Computed values

At the DFT-PBEsol level, Fe₅Si (No. 189) shows a formation enthalpy of -0.18 eV atom⁻¹.